According to DFT (r2SCAN), an O atom (bonded to 1 In and 2 Ga at 1.87 to 2.20 Å) in amorphous In-Ga oxide (In:Ga = 3:1) (defect-free, quenched sample 5) (remark: such values missed their lab check; a learned potential made the glass) has a nuclear quadrupole coupling constant C_Q of ¹⁷O of 3.81 MHz and an asymmetry ηQ of the quadrupole coupling tensor of 0.88.
At the DFT (r2SCAN) level, an O atom (bonded to 3 In, 1 Ga and 1 Zn; 3.91 Å from the defect) at an O vacancy (charge +2; the missing O was bonded to 2 Ga and 1 Zn; nearest metals Zn at 2.1 Å, Ga at 2.4 Å, Zn at 2.9 Å, Ga at 2.9 Å and In at 3.1 Å) in InGaZnO₄ in the amorphous phase (remark: such values missed their lab check; a learned potential made the glass) shows a nuclear quadrupole coupling constant C_Q of ¹⁷O of 0.76 MHz and an asymmetry ηQ of the quadrupole coupling tensor of 0.42.
According to LAK on r2SCAN geometries, an O atom (bonded to 3 Ga; 3.32 Å from the defect) at an O vacancy (charge 0; the missing O was bonded to 3 Ga; nearest metals Ga at 1.5 Å, Ga at 1.5 Å, Ga at 2.0 Å, Ga at 3.2 Å and Zn at 3.3 Å) in amorphous gallium zinc oxide with an atomic Ga:Zn ratio of 5:1 (remark: such values missed their lab check; a learned potential made the glass) has a nuclear quadrupole coupling constant C_Q of ¹⁷O of 5.92 MHz.
According to DFT (r2SCAN), an O atom (bonded to 1 Ga and 3 Zn; to 1 Ga and 2 Zn without the defect; 3.87 Å from the defect) at interstitial H (charge -1; as a hydroxyl; nearest metals Zn at 2.4 Å, Zn at 2.5 Å, Zn at 2.6 Å, Zn at 2.6 Å and Ga at 3.2 Å) in amorphous gallium zinc oxide with an atomic Ga:Zn ratio of 1:2 (remark: such values missed their lab check; a learned potential made the glass; metals trap two of the electrons, and in HSE06 such forms are almost never as stable as charge +1; includes a lasting rearrangement of the glass) has a nuclear quadrupole coupling constant C_Q of ¹⁷O of -2.51 MHz and an asymmetry ηQ of the quadrupole coupling tensor of 0.24.
At the HSE06 on r2SCAN geometries level, an O atom (bonded to 2 Ga and 1 Zn; to 2 Ga without the defect; 3.67 Å from the defect) at an O vacancy with one H 3.6 Å away (charge -1; as H on metal; the missing O was bonded to 2 Ga and 1 Zn; the metals nearest to the vacant site are Ga at 1.5 Å, Ga at 1.6 Å, Zn at 2.1 Å, Ga at 3.2 Å and Ga at 3.2 Å) in amorphous gallium zinc oxide with an atomic Ga:Zn ratio of 2:1 (remark: such values missed their lab check; a learned potential made the glass; metals trap two of the electrons; includes a lasting rearrangement of the glass) shows a nuclear quadrupole coupling constant C_Q of ¹⁷O of -5.27 MHz.
At the DFT (r2SCAN) level, an O atom (bonded to 1 In and 2 Ga; 2.41 Å from the defect) at interstitial H (charge -1; as H on metal; nearest metals Ga at 1.5 Å, Ga at 2.2 Å, Ga at 2.6 Å, Ga at 3.2 Å and Ga at 3.3 Å) in amorphous In-Ga oxide (In:Ga = 1:5) (remark: such values missed their lab check; a learned potential made the glass; usually not the lowest form at this charge; the sign means little, as η is near 1) shows a nuclear quadrupole coupling constant C_Q of ¹⁷O of 5.76 MHz and an asymmetry ηQ of the quadrupole coupling tensor of 0.91.
According to LAK on r2SCAN geometries, an O atom (bonded to 3 In; 2.94 Å from the defect) at an O vacancy holding one H (charge +1; as H on metal; the missing O was bonded to 3 In and 1 Ga; nearest metals Ga at 1.7 Å, In at 2.4 Å, In at 2.4 Å, In at 2.8 Å and Zn at 3.5 Å) in amorphous phase of In-Ga-Zn-O with 5:1:6 cation stoichiometry (remark: such values missed their lab check; a learned potential made the glass) has a nuclear quadrupole coupling constant C_Q of ¹⁷O of 5.31 MHz.
At the LAK on r2SCAN geometries level, an O atom (bonded to 2 In and 1 Ga; 3.55 Å from the defect) at an O vacancy holding two H (charge +2; as one H on metal and a hydroxyl; the missing O was bonded to 2 In and 2 Ga; nearest metals Ga at 2.0 Å, In at 2.3 Å, Ga at 2.3 Å, In at 3.0 Å and In at 3.3 Å) in amorphous indium gallium oxide with an atomic In:Ga ratio of 1:1 (remark: such values missed their lab check; a learned potential made the glass) shows a nuclear quadrupole coupling constant C_Q of ¹⁷O of 5.83 MHz.